Within r²SCAN+rVV10, a surface Cu atom (bonded to 8 Cu, and to Sn of the adsorbate; level with the adsorbate-free surface's top heavy atom; one of 2 alike) beside reacted Sn(NMe2)4 (split into C6H18N3Sn (on Cu) and C2H6N (on Cu)) on clean (100) surface of copper (adsorbate coverage of 0.99 per nm²) (remark: other products may be lower) is found to have a shortest bond length Cu-Cu of 2.46 Å, a longest bond length Cu-Cu of 2.61 Å and a bond length Cu-Sn (to the adsorbate) of 2.66 Å.